Computed values

Crystal & Case & Theory & Si–H–Si valence angle [degrees] \\
\hline
hafnon (HfSiO4) & H(i)-H(i), charge -2, C2 symmetry, atom: the other of the defect's two H, with 2 Si as neighbours & r²SCAN & 161 \\